Computed values

Q: What does optB88-vdW//r²SCAN+rVV10 give for MoOF4 adsorbed on amorphous MoO3 slab with a surface OH density of 4.1 per nm², modeling the native oxide on molybdenum (1.46 nm² cell) (remark: not checked against measurements; one patch of a glass that a learned potential made)?
A: The E_ads of the molecule (negative = bound) is -1.00 eV.

Task: estimate the optB88-vdW//r²SCAN+rVV10 result for tetrakis(dimethylamido)titanium adsorbed on a full inhibitor layer of aniline (bound by aniline → C6H6N* + ½ H2; 1.9 per nm²), less one molecule per cell, on bare Ru(0001) slab (1.57 nm² cell) (remark: not checked against measurements).
Answer: E_ads of the molecule (negative = bound) -2.14 eV

Task: estimate the ωB97M-V//r²SCAN+rVV10 result for trimethylaluminium adsorbed on a full inhibitor layer of aniline (bound by aniline + OH* → C6H6N* + H2O; 4.5 per nm²), less one molecule per cell, on amorphous Al2O3 with 7.2×10¹⁴ OH/cm² (1.11 nm² cell) (remark: not checked against measurements; one patch of a glass that a learned potential made; the slab has a lower form).
Answer: E_ads of the molecule (negative = bound) -1.10 eV

Task: estimate the ωB97M-V//r²SCAN+rVV10 result for benzaldehyde adsorbed on amorphous HfO2 with 6.7×10¹⁴ OH/cm² (1.19 nm² cell) (remark: not checked against measurements; one patch of a glass that a learned potential made).
Answer: E_ads of the molecule (negative = bound) -1.48 eV

Q: What does optB88-vdW//r²SCAN+rVV10 give for HfCl4 adsorbed on a full inhibitor layer of acetic acid (bound by AcOH + OH* → C2H3O2* + H2O; 3.9 per nm²) on amorphous Ta2O5 with 4.7×10¹⁴ OH/cm² (1.27 nm² cell) (remark: not checked against measurements; one patch of a glass that a learned potential made; the slab has a lower form)?
A: The E_ads of the molecule (negative = bound) is -1.81 eV.

Q: What does rev-vdW-DF2//r²SCAN+rVV10 give for (cyclopentadienyl)tris(dimethylamido)hafnium adsorbed on a full inhibitor layer of CF3COOH (bound by CF3COOH → C2OF3* + O* + ½ H2; 3.4 per nm²), less one molecule per cell, on bare W(110) slab (1.48 nm² cell) (remark: not checked against measurements)?
A: The E_ads of the molecule (negative = bound) is -1.22 eV.

Task: estimate the r²SCAN+rVV10 result for HfCl4 adsorbed on a full inhibitor layer of trimethoxy(propyl)silane (bound by Si(nPr)(OMe)3 + H* → SiC5H13O2* + CH4O; 1.8 per nm²), less one molecule per cell, on TiN(111) with a full monolayer of O at the next-layer N lattice sites and 1/3 ML H bonded to O (1.62 nm² cell) (remark: not checked against measurements).
Answer: E_ads of the molecule (negative = bound) -1.57 eV

Task: estimate the optB88-vdW//r²SCAN+rVV10 result for HfCl4 adsorbed on a full inhibitor layer of (dimethylamino)trimethylsilane (bound by SiMe3(NMe2) → SiC5H14N* + ½ H2; 2.0 per nm²) on bare Mo(110) (1.54 nm² cell) (remark: not checked against measurements; it binds more strongly between the inhibitors).
Answer: E_ads of the molecule (negative = bound) -0.56 eV

Q: What does r²SCAN+rVV10 give for HfCl4 adsorbed on a full inhibitor layer of butylphosphonic acid (bound by BuPO3H2 + OH* → PC4H10O3* + H2O; 4.5 per nm²) on hydroxylated monoclinic ZrO2(-111), with 4.5 bridging OH per nm² (1.33 nm² cell) (remark: not checked against measurements; includes a rearrangement of the surface; the reference layer relaxed to a lower form)?
A: The E_ads of the molecule (negative = bound) is -1.32 eV.

Task: estimate the r²SCAN+rVV10 result for bis(ethylcyclopentadienyl)ruthenium adsorbed on a-Si3N4 with an areal density of 4.3 per nm² for NH2 and 4.3 per nm² for NH (1.16 nm² cell) (remark: not checked against measurements; crowded by its periodic images; one patch of a glass that a learned potential made; the slab has a lower form).
Answer: E_ads of the molecule (negative = bound) -0.91 eV

Task: estimate the rev-vdW-DF2//r²SCAN+rVV10 result for tricarbonyl(trimethylenemethane)ruthenium adsorbed on a full inhibitor layer of acetic acid (bound by AcOH + OH* → C2H3O2* + H2O; 3.8 per nm²) on disordered RuO2 adlayer on Ru(0001) with surface OH coverage of 3.8 per nm² (model of native RuOx on Ru) (1.57 nm² cell) (remark: not checked against measurements; its electronic state is in doubt; one patch of a glass that a learned potential made).
Answer: E_ads of the molecule (negative = bound) -0.74 eV

Task: estimate the optB88-vdW//r²SCAN+rVV10 result for pentakis(dimethylamido)tantalum adsorbed on Cu2O(100) with 5.6 bridging OH per nm² (a model of copper's native oxide) (1.43 nm² cell) (remark: not checked against measurements).
Answer: E_ads of the molecule (negative = bound) -1.22 eV

Task: estimate the HSE06-D3(BJ)//r²SCAN+rVV10 result for tetrakis(dimethylamido)titanium adsorbed on a full inhibitor layer of acetic acid (bound by AcOH + OH* → C2H3O2* + H2O; 3.4 per nm²), less one molecule per cell, on amorphous SiO2 with 4.1×10¹⁴ OH/cm² (1.45 nm² cell) (remark: not checked against measurements; one patch of a glass that a learned potential made; the slab has a lower form).
Answer: E_ads of the molecule (negative = bound) -0.86 eV

Q: What does r²SCAN+rVV10 give for tetrakis(dimethylamido)hafnium adsorbed on a full inhibitor layer of trichloro(propyl)silane (bound by Si(nPr)Cl3 → SiC3H7Cl2* + Cl*; 2.0 per nm²), less one molecule per cell, on bare Cu(111) slab (1.48 nm² cell) (remark: not checked against measurements)?
A: The E_ads of the molecule (negative = bound) is -1.25 eV.

Q: What does rev-vdW-DF2//r²SCAN+rVV10 give for ethanol adsorbed on bare C54-TiSi2(001) (1.57 nm² cell) (remark: not checked against measurements; the slab has a lower form)?
A: The E_ads of the molecule (negative = bound) is -1.15 eV.

Q: What does HSE06-D3(BJ)//r²SCAN+rVV10 give for tricarbonyl(trimethylenemethane)ruthenium adsorbed on a full inhibitor layer of acetic acid (bound by AcOH + OH* → C2H3O2* + H2O; 4.1 per nm²), less one molecule per cell, on amorphous TiO2 with 4.1 OH per nm² (1.46 nm² cell) (remark: not checked against measurements; one patch of a glass that a learned potential made)?
A: The E_ads of the molecule (negative = bound) is -0.92 eV.